Calculations on an O atom (bonded to 3 In; 3.29 Å from the defect) at interstitial H (charge -1; as H on metal; nearest metals In at 1.9 Å, In at 2.0 Å, Ga at 3.2 Å, Ga at 3.3 Å and Ga at 3.4 Å) in amorphous InGaZnO4 with r²SCAN (remark: not checked against measurements; a learned potential made the glass; usually not the lowest form at this charge; includes a lasting rearrangement of the glass; without the cell's charged background, about 0.2 eV higher per unit of positive charge; with the core hole its sign may differ) yield an initial-state O 1s core-level shift (CLS) from the mean O binding energy in the defect-free film of -0.05 eV and an O 1s BE shift (initial state only, same atom, defective minus pristine) of 0.16 eV.